First-principles data

| Compound | Symmetry | System | Method | Remark | Result |
|---|---|---|---|---|---|
| bare ruthenium(0001) | - | reaction [C5H5N]* + Ru(chd)(CO)3 → [C5H5N]Ru(chd)(CO)2* + CO (Ru(chd)(CO)3 = tricarbonyl(1,3-cyclohexadiene)ruthenium) at a full inhibitor layer of pyridine (bound by pyridine → pyridine*; 2.5 per nm²), 1.57 nm² supercell | rev-vdW-DF2//r2SCAN+rVV10 | not checked against measurements | ETS relative to the separated reactants 1.11 eV; activation barrier from the adsorbed state 1.69 eV; ΔE, separated reactants → adsorbed products 0.70 eV; reaction energy between isolated reactants and isolated products 0.81 eV |
| amorphous In-Ga-Zn oxide (In:Ga:Zn = 1:1:2) | - | O atom (bonded to 2 Ga and 1 Zn; 3.04 Å from the defect) at an O vacancy (charge +2; the missing O was bonded to 1 In, 1 Ga and 2 Zn; nearest metals Zn at 2.4 Å, In at 2.4 Å, Zn at 2.6 Å, Ga at 2.8 Å and Ga at 3.6 Å) | r²SCAN | not checked against measurements; a learned potential made the glass; includes a lasting rearrangement of the glass; without the cell's charged background, about 0.2 eV higher per unit of positive charge; with the core hole its sign may differ | initial-state O 1s core-level shift (CLS) from the mean O binding energy in the defect-free film -0.16 eV; initial-state ΔBE(O 1s) vs. the same atom without the defect 0.32 eV |
| low quartz (silica) | - | P at the Si position paired with S at the O position, charge state -1 | r²SCAN | such values missed their lab check; the frozen core may make Si's shifts 10 to 20% too large | initial-state Si 2p BE shift vs. pristine bulk (one atom, 2.2 Å from defect center) -1.61 eV; initial-state Si 2p BE shift vs. pristine bulk (one atom, 3.2 Å from defect center) -0.61 eV; initial-state Si 2p BE shift vs. pristine bulk (one atom, 3.5 Å from defect center) -0.71 eV; initial-state Si 2p BE shift vs. pristine bulk (one atom, 3.9 Å from defect center) -0.82 eV |
| a-HfO2 functionalized with OH at 6.7 groups/nm² | - | C atom (bonded to 3 H and N; one of 3 alike) of intact adsorbed NMe3, surface coverage 0.84 nm⁻² | r2SCAN ΔSCF on r2SCAN+rVV10 geometries | not checked against measurements; one small patch, and a learned potential made the glass | core-level C 1s binding-energy shift (relative to C bonded to 3 H and N in gaseous NMe3) -0.91 eV; initial-state part of the C 1s shift (relative to C bonded to 3 H and N in gaseous NMe3) 0.52 eV; final-state (screening) part of the C 1s shift (relative to C bonded to 3 H and N in gaseous NMe3) -1.43 eV |
| a-InGaZnO4 at a low density of 5.24 g/cm³ | - | Zn atom (bonded to 4 O at 1.95 to 2.10 Å), defect-free quenched configuration #5 | r2SCAN with semicore states | such values missed their lab check; a learned potential made the glass | C_Q(⁶⁷Zn) 18.2 MHz |
| aqueous conversion of [Ga(H2NSO3)(H2O)5]²⁺ (octahedral, singlet, ligand bound by 1 sulfuryl O) to [Ga(H2NSO3)(H2O)5]²⁺ (octahedral, singlet, ligand bound by 1 amide N) | - | ligand, in any protonation state: sulfamate | ωB97M-V/SMD//B3LYP-D4 with no outer waters | not checked against measurements | standard free energy change ΔG° at 25 °C 7.9 kJ mol⁻¹ |
| HN(CH3)2 adsorbed on Mo/N-terminated β-Mo2N(001) | - | - | optB88-vdW//rev-vdW-DF2 | the same calculation in rev-vdW-DF2 missed its lab check | adsorption energy E_ads (negative = bound) -1.57 eV; ΔEf (vs. CH4(g), NH3(g), H2(g)) 0.31 eV |
| ZnCl2 in its bulk form | Pna21 | etch reaction ZnCl2(s) + 2 THF(g) → ZnCl2(THF)2(g) | HSE06-D3(BJ)//r2SCAN+rVV10 | only r2SCAN+rVV10 has a lab check's verdict | overall reaction energy per removed atom 0.11 eV |
| gas-phase dissociation ZnMeBr → ZnMe + Br | - | - | ωB97M-V//ωB97X-D3(BJ) | not checked against measurements | bond dissociation energy at 0 K 4.07 eV |
| bare W(110) | - | WCl5 adsorbed on a full inhibitor layer of aniline (bound by aniline → C6H6N* + ½ H2; 2.0 per nm²), less one molecule per cell,, 1.48 nm² cell | transition-state theory on rev-vdW-DF2//r2SCAN+rVV10 | not checked against measurements; with estimated vibrations | Arrhenius activation energy of molecular desorption at 400 °C 5.94 eV; log10 of the molecular desorption rate constant in s⁻¹ at 250 °C -39.7; log10 of the molecular desorption rate constant in s⁻¹ at 400 °C -26.9; log10 of the molecular desorption rate constant in s⁻¹ at 550 °C -18.8 |
| Ge-substituted Cu(100) (one host atom replaced in the top layer) | - | - | rev-vdW-DF2 | - | height h of Ge above the top atoms of the bare surface 0.22 Å; Ge off-centering distance 0.22 Å; Ge–Cu NN distance 2.56 Å; net charge on germanium (Bader partitioning) 0.00 e; maximum atomic displacement d_max in the host 0.04 Å |
| gaseous GaMe2(NCO)⁻ | - | doublet, anion of: (isocyanato)dimethylgallium | ωB97X-D3(BJ) | - | Ga Hirshfeld charge 0.17 e; sum of Hirshfeld atomic charges within each CH3 ligand -0.31 e; Hirshfeld charge on the isocyanato ligand -0.56 e; Hirshfeld spin population ρ_spin(Ga) 0.72; Hirshfeld spin density on each methyl ligand 0.11; Hirshfeld spin population on the isocyanato ligand 0.07 |
| nickel monoaluminide | Pm-3m, no. 221 | freestanding [100]-oriented nanowire, 0.79 nm in diameter,, wire stoichiometry Al6Ni6, 12-atom 1D unit cell, axial current, 300 K, resolved by projection on spheres around the atoms | r²SCAN | magnetic here, unlike the bulk, perhaps spuriously; functionals differ widely on its moments; its moments gain little, and may vanish with more k-points | G_undercoordinated/G_total (ballistic) 83.0 % |
| a single Cu adatom on Rh(111) under 3% of biaxial tension | - | - | RPBE | not checked against measurements; the program warned about an electronic state | surface migration energy by the hopping mechanism, easiest direction 0.102 eV |
| bare (0001) surface of α-Al2O3 | - | ordered monolayer of the alcohol C10H5F17O (R-OH → RO* + H*, R = 1H,1H,2H,2H-perfluorodecyl, H* on a surface anion) | optB88-vdW on rev-vdW-DF2 geometries | not checked against measurements; a small difference, which magnifies errors; at one density or more, a surface atom has sunk, which raises the work function, and another form may be as low | ΔE_rxn per additional molecule for a coverage change from 2.04 to 2.56 nm⁻² (exothermic if negative) -2.3 eV |
| Ga3Ni2 | P-3m1, no. 164 | relaxed using the r2SCAN functional | PBEsol | - | average carrier speed at the Fermi level 7.88 ×10⁵ m/s |
| gaseous OsCl3⁺ | - | triplet, cation of: osmium trichloride | PBE0-D3(BJ)//ωB97X-D3(BJ) | the singlet is spin-contaminated, so the true gap is probably about twice this | triplet-to-singlet electronic energy change 0.33 eV |
| the gas-phase dissociation ScCl2(NHMe) → ScCl(NHMe) + Cl | - | - | PBE0-D3(BJ)//ωB97X-D3(BJ) | not checked against measurements | bond dissociation energy at 0 K 5.33 eV |
| one additional F atom incorporated in an amorphous Mo2C matrix | - | not ZPE-corrected, lowest-energy site of one cell, surrounding Mo atoms at 2.11, 2.12, 2.19 and 2.26 Å | RPBE on rescaled r2SCAN geometries | not checked against measurements; a learned potential made the glass | solution energy per atom at the most stable site relative to F2 gas -1.34 eV |
| bare cubic TaN(100), distorted | - | surface Ta atom (bonded to 5 N, and to Si of the adsorbate; 0.5 Å below the adsorbate-free surface's top heavy atom; one of 2 alike) beside reacted Si2H6 (split into 2 × SiH3 (on Ta)), coverage 0.65 per nm² | RPBE ΔSCF on r2SCAN+rVV10 geometries | its lab check passed, but had no case like this; the thin slab distorts; the surface is metastable, as it has a lower form; the slab is probably too thin, so it may be 0.4 eV off; other products may be lower | Ta 4f7/2 core-level shift with respect to the substrate line -0.45 eV |
| Be + Se system (two neutral atoms in free space) | - | lowest state found, referenced to the free atoms | scalar-relativistic ωB97M-V | not checked against measurements | pair potential V(r) at r = 0.35 Å 813.6 eV; pair potential V(r) at r = 0.4 Å 594.3 eV; pair potential V(r) at r = 0.45 Å 435.4 eV; pair potential V(r) at r = 0.5 Å 320.4 eV; pair potential V(r) at r = 0.6 Å 180.2 eV; pair potential V(r) at r = 0.7 Å 107.9 eV |
| one-layer-thick 2D MoS2 | - | one impact of a neutral 5 eV H atom, incident along the normal, on a line that passes 1.44 Å from S at the top and 1.89 Å from S at the top, slab at 0 K, at the moment of the greatest force on the projectile | r2SCAN molecular dynamics | one trajectory, not a mean | force acting on the projectile 3.3 eV/Å; nearest-neighbour projectile–Mo separation dNN 1.54 Å; projectile depth below the topmost host atom (negative if above) 1.11 Å; projectile kinetic energy Ek 4.52 eV |
| surface step Nb(CH3)3Cl2* + H* ⟶ Nb(CH3)2Cl2* + CH4* on NbSi2(10-12) terminated by Si | - | - | harmonic transition-state theory on rev-vdW-DF2 | this method missed its lab check on barriers; the surface itself rearranges | log10(k_rev/s⁻¹) at 300 °C, per site at unit coverages -7.3 |
| an isolated pair of neutral S and Hf atoms | - | lowest electronic state found, classical scattering by the repulsive part of the potential, by centre-of-mass energy | scalar-relativistic r2SCAN | not checked against measurements | σm at 100 eV 4.02 Å²; σm at 300 eV 2.49 Å²; σm at 1000 eV 1.30 Å²; σm at 3000 eV 0.672 Å² |